First-principles data

Ti (P6_3/mmc), under uniaxial tension along [10-10], all other stress components relaxed by r2SCAN (remark: in r2SCAN the structure is unstable, or nearly so, even before it's strained; run without spin, though a magnetic state lies lower at the highest stress) → length of the most stretched Ti–Ti bond at 0% tensile strain 2.936 Å, length of the most stretched Ti–Ti bond at 1% tensile strain 2.955 Å, length of the most stretched Ti–Ti bond at 2.5% tensile strain 2.985 Å, length of the most stretched Ti–Ti bond at 5% tensile strain 3.035 Å, length of the most stretched Ti–Ti bond at 7.5% tensile strain 3.087 Å, length of the most stretched Ti–Ti bond at 10% tensile strain 3.141 Å